Computed values

r2SCAN run on MgO(100) with each replaced O exchanged for 2 F, 5.7 per nm², starting from the bare surface, recoil ejection of Mg from the surface, outward normal kick, Mg site with 1 Mg-O and 4 Mg-F bonds to the surface, 0.16 Å down from the uppermost atom, 1.41 nm² surface cell at 0 K finished: d(Mg–O) for the bond to the surface before the kick = 1.97 angstrom, average Mg-F bond length to the surface before the kick = 1.94 angstrom, net atomic charge from Bader analysis of the Mg atom about to be kicked = 1.69 e, average Bader charge on the bonded F neighbours prior to recoil = -0.87 e, average Bader charge on the bonded O neighbours prior to recoil = -1.65 e
PBEsol ΔSCF on r2SCAN+rVV10 geometries run on bare (110) face of In0.5Ga0.5As, surface As atom (bonded to 2 Ga and In, and to Si of the adsorbate; 0.5 Å below the adsorbate-free surface's top heavy atom) beside reacted SiH2Cl2 (split into ClH2Si (on As) and Cl (on Ga)), coverage 0.69 × 10¹⁴ cm⁻² (remark: its lab check passed, but had no case like this; the alloy is an ordered stand-in; other products may be lower) finished: As 3d5/2 core-level shift with respect to the substrate line = 0.48 eV
HSE06+D3(BJ) run on an S vacancy with added 2 H near the interface of amorphous HfO2 on monolayer MoS2, 1.5 Å into the monolayer MoS2 from interface 1 (remark: one site in one model; shallow levels aren't counted; the passivant doesn't stay bonded at the defect; its depth differs with its charge; a broken-symmetry spin state) finished: energetically favoured charge state with the Fermi level at the valence-band maximum of single-layer MoS2 = 3 e, most stable charge state for E_F at the CBM of single-layer MoS2 = 0.00 e
r2SCAN+rVV10 with HSE06 band edges run on rock-salt PbSe [Fm-3m], H on Se's site, in the growth that favours it most, with chemical potentials relative to the elements of -0.71 eV for H and -1.33 eV for Se (remark: not checked against measurements) finished: ΔE_f(q = +1) with the Fermi energy at the VBM = 1.46 eV, formation energy with the Fermi level at midgap = 1.82 eV
rev-vdW-DF2 run on HI on Si-terminated NbSi2(10-12) with 9.8 preadsorbed Si atoms per nm², surface cell area 1.53 nm² (remark: an adsorbed state may be short-lived) finished: net Bader charge of the adsorbate = -0.02 e, work function shift upon adsorption = -0.04 eV, maximum harmonic vibrational wavenumber of the adsorbate = 2090 cm^-1
r2SCAN+rVV10 run on β-Si3N4(0001) with F and NH coverages of 6.0 and 6.0 nm⁻², etch step H(g) → H (on the site's own Si), with the surface's N-Si parted (the first reaction of H• near the Si-N back bond (to *NH) of (*N)2(*NH)SiF), 1.50 nm² surface cell (remark: the saddle may be that of another motion; charges from the smooth valence density) finished: Bader charge Q_B (reacting Si, TS) = 3.06 e, Bader charge Q_B (reacting H, TS) = -0.67 e
r2SCAN run on zinc-blende ZnS, C_{Zn} finished: nearest-neighbour C–S distance, charge state 0 = 1.69 angstrom, off-center displacement of C (charge state 0) = 1.74 angstrom, nearest-neighbour C–S distance, charge state -1 = 1.73 angstrom, off-center displacement of C (charge state -1) = 1.68 angstrom, nearest-neighbour C–S distance, charge state -2 = 1.79 angstrom, off-center displacement of C (charge state -2) = 1.70 angstrom
HSE06 run on cubic Y2O3 [Ia-3], Co on Y's site, on the Y site with 6 O neighbours at a mean 2.28 Å, net spin 6 μB at charge +2 and 5 μB at charge +1, in a metastable form at charge +1 (remark: the same atoms are lower as another defect; the spin is unsure) finished: ΔQ (+2/+1) = 2.61 amu^½ Å, maximum atomic displacement between charge states +2 and +1 = 0.15 angstrom
RPBE ΔSCF on r2SCAN+rVV10 geometries run on clean Si-Co-Si trilayer-terminated CoSi2(111), N atom (bonded to N and C, and to Si of the surface) of intact adsorbed benzotriazole, coverage 0.91 × 10¹⁴ cm⁻² (remark: not checked against measurements) finished: core-level N 1s binding-energy shift (relative to N bonded to N and C in gaseous benzotriazole, after adding the adsorbate-free surface's work function) = -0.03 eV
LAK on r2SCAN geometries run on amorphous 3:2:1 indium-gallium-zinc oxide, H atom (of a hydroxyl; nearest O at 1.000 and 1.67 Å; its O has Ga at 1.90 Å (which has 4 O), Zn at 2.00 Å (5 O)) at interstitial H (charge +1; as a hydroxyl; nearest metals Ga at 2.2 Å, Ga at 2.4 Å, Zn at 2.5 Å, In at 3.0 Å and In at 3.0 Å) (remark: such values missed their lab check, which had only other elements; a learned potential made the glass) finished: C_Q(²H) = 0.188 MHz, asymmetry parameter η of the electric field gradient tensor = 0.15
HSE06 on r2SCAN geometries run on amorphous ternary oxide containing gallium and zinc in a mole ratio of 1 to 5, O atom (bonded to 2 Ga and 2 Zn; to 2 Ga and 1 Zn without the defect; 3.54 Å from the defect) at interstitial H (charge -1; as a hydroxyl; nearest metals Zn at 2.4 Å, Zn at 2.6 Å, Zn at 2.7 Å, Zn at 2.7 Å and Zn at 2.7 Å) (remark: such values missed their lab check; a learned potential made the glass; metals trap two of the electrons, and in HSE06 such forms are almost never as stable as charge +1; includes a lasting rearrangement of the glass) finished: nuclear quadrupole coupling constant C_Q of ¹⁷O = 3.56 MHz
HSE06 run on O-site C with added F close to the a-Al2O3/a-InGaZnO4 interface, 1.2 angstroms inside the InGaZnO4 (amorphous) from interface 1 (remark: one site in one model; its depth differs with its charge; this method missed its lab check) finished: isotropic C-13 hyperfine coupling of the atom with the most spin at charge state 0 = 55.2 MHz
r2SCAN+rVV10 run on Zr adatom on freestanding h-BN (monolayer) with a Stone-Wales bond-rotation defect, at the site where it settles coming from above (remark: the atom heals the defect) finished: Bader charge of Zr = 0.92 e, Hirshfeld spin population of Zr, N↑ − N↓ = 1.70 μ_B, spin moment of the whole cell (N↑ − N↓) = 2 μ_B, shortest Zr–N interatomic distance = 2.31 angstrom, shortest Zr–B interatomic distance = 2.32 angstrom
r2SCAN run on amorphous ternary oxide containing indium and gallium in a mole ratio of 1 to 2, In atom (bonded to 5 O; 3.51 Å from the defect) at an O vacancy holding one H (charge -1; as H on metal; the missing O was bonded to 2 In and 1 Ga; nearest metals In at 1.9 Å, In at 1.9 Å, Ga at 1.9 Å, In at 3.3 Å and Ga at 3.5 Å) (remark: such values missed their lab check, which had only other elements; a learned potential made the glass; metals trap two of the electrons, and in HSE06 such forms are almost never as stable as charge +1) finished: quadrupole coupling constant C_Q of ¹¹⁵In = -64 MHz, asymmetry parameter η of the electric field gradient tensor = 0.43
r2SCAN run on MoP [P-6m2], free-standing 3.02 nm thick (0001) film, 19 atomic layers, both faces Mo-terminated, with 5.5 F atoms/nm² adsorbed in an ordered layer on the top face, 300 K, current along [11-20], by projection on atomic spheres finished: fraction of the ballistic conductance carried by layer 6 from the top (P) = 0.5 %, fraction of the ballistic conductance carried by layer 7 from the top (Mo) = 7.6 %, fraction of the ballistic conductance carried by layer 8 from the top (P) = 0.4 %, fraction of the ballistic conductance carried by layer 9 from the top (Mo) = 7.5 %, fraction of the ballistic conductance carried by layer 10 from the top (P) = 0.4 %, fraction of the ballistic conductance carried by layer 11 from the top (Mo) = 7.5 %
HSE06 on r2SCAN geometries run on amorphous 2:1:3 indium-gallium-zinc oxide, O atom (bonded to 1 In, 1 Ga and 2 Zn; 3.90 Å from the defect) at interstitial H (charge +1; as a hydroxyl; nearest metals Zn at 2.6 Å, Ga at 2.8 Å, In at 2.8 Å, In at 2.8 Å and Ga at 2.9 Å) (remark: such values missed their lab check; a learned potential made the glass; includes a lasting rearrangement of the glass) finished: nuclear quadrupole coupling constant C_Q of ¹⁷O = 1.91 MHz